| Compound | System | Method | Remark | ¹⁷O quadrupolar coupling constant C_Q [MHz] |
|---|---|---|---|---|
| amorphous indium gallium oxide with an atomic In:Ga ratio of 2:1 | O atom (bonded to 2 In and 2 Ga; 3.05 Å from the defect) at interstitial H (charge -1; as H on metal; nearest metals Ga at 1.8 Å, In at 1.9 Å, Ga at 2.5 Å, Ga at 2.9 Å and Ga at 3.1 Å) | HSE06 on r²SCAN geometries | such values missed their lab check; a learned potential made the glass; usually not the lowest form at this charge | 2.79 |